Calculated properties

Task: estimate the PBEsol on r²SCAN+rVV10 geometries result for (0001)-oriented wurtzite Al₀.₆₇Sc₀.₃₃N between short-circuited titanium-terminated TiN(111) electrodes (8 cation planes thick, ordered alloy with zigzag chains of the rarer cation, rock-salt TiN strained to fit the film, single domain, with Si in place of all the outermost cations at its top interface) (remark: not checked against measurements; the electrode is strained by up to 5.6%; an interface reacted).
Answer: energy per unit area for upward polarization relative to downward -1.24 J/m2

Task: estimate the PBEsol on r²SCAN+rVV10 geometries result for a short-circuited Cu(001)/PbZr₀.₅Ti₀.₅O₃(001)/Cu(001) capacitor with a tetragonal P4mm film (16 cation planes thick, ending in (Zr,Ti)O2 below and PbO above, ordered alloy, fcc Cu strained to fit the film, single domain) (remark: not checked against measurements; an interface reacted).
Answer: energy per unit area for upward polarization relative to downward -0.84 J/m2

Task: estimate the RPBE on r²SCAN+rVV10 geometries result for a polar Pca2_1 HfO₂(001) slab between the (110) faces of two molybdenum electrodes shorted together (8 cation planes thick, bcc Mo strained to fit the film, abrupt single-domain model, polarization counted from cubic fluorite, with 1 O removed for each outermost cation at its top interface) (remark: not checked against measurements; an energy is sensitive to the k-mesh).
Answer: energy per unit area for upward polarization relative to downward 0.43 J/m2